Simulation summary

NiCl2* decomposition to NiCl* + Cl* over Ni/Si-terminated NiSi(111) with 2.6 atoms/nm² of predeposited silicon, supercell area of 1.16 nm² / optB88-vdW//rev-vdW-DF2 (remark: this method puts whole depositions too far uphill; it may split as it lands) / reaction energy with each species adsorbed separately -0.58 eV